L10 PdZn in P4/mmm, #123, under uniaxial strain of -0.8% in the [001] direction by GGA-PBEsol => density of states within about 0.2 eV of the Fermi level 0.212 states/eV per atom, mean Fermi velocity 11.37 10⁵ m/s, energy relative to the unstrained cell 0.190 meV/atom, uniaxial stress, positive in tension -0.593 GPa
CaBiS2F in P4/nmm by PBE0@PBE (remark: doubtful: the k-points may have missed a band edge, or a crossing of bands) => theoretical smallest direct gap 1.755 eV